## W4S7Se [Cm]
HSE06+D3(BJ) results
formation energy from the elements: -0.97 eV/atom